DFT results

Calculations on the (110) surface of V3Mo (space group Cmcm) (4.9 Å film) with PBEsol yield a surface energy of 3.1 J/m². With r²SCAN, we obtain for O_{i}× in stishovite (silicon dioxide) (space group #136) (cell size N_atoms = 24) a largest shift of a host atom of 0.578 Å. Calculations on Ga5AlP4Sb2 (space group #8) with AM05 yield a calculated band gap of 0.0 eV. Calculations on VCuGa2 (space group #123) with r²SCAN yield a density of states within about 0.4 eV of the Fermi level of 0.332 states/eV per atom. Experimentally, LiI (Fm-3m) has an electron affinity of 1.4 eV. Calculations on the (110) face of lithium iodide (LiI) (space group #225) (4.2 Å thick film) with HSE06 yield an electron affinity of 1.9 eV. With PBEsol, we obtain for Ni_{Pt}× in CrPtPdNi (space group #22) (supercell size: 32 atoms, reference: pure elements) a formation energy of 0.7 eV. Calculations on In2Ga2Te3S (space group Fmm2) with MACE-MPA-0 (machine-learned potential) yield a formation energy of -0.4 eV per atom. Calculations on La2YRhPd2Sn3 (space group #38) with BEEF-vdW (remark: doubtful: it includes the strain energy of another functional's geometry) yield a formation energy of -0.9 eV per atom. With r²SCAN+D3(BJ)-ATM, we obtain for Na_{Zn} in ilmenite-type zinc metasilicate (substituted fraction x = 1/8) a calculated widest gap near the Fermi level of 4.880 eV and a calculated gap between filled and empty levels of 0.000 eV. With r²SCAN+rVV10, we obtain for Al_{Cu}× in PtNi2CuAl4 (space group #47) (supercell size: 32 atoms, reference: pure elements) a formation energy of 0.8 eV. With HSE12s, we obtain for AlB4P3As2 (space group R3m) a calculated widest gap near the Fermi level of 0.870 eV and a calculated gap between filled and empty levels of 0.870 eV. Calculations on the (100) face of sodium cyanamide (Na2CN2) (space group #12) (14.2 Å thick film) with PBEsol yield an electron affinity of 1.7 eV.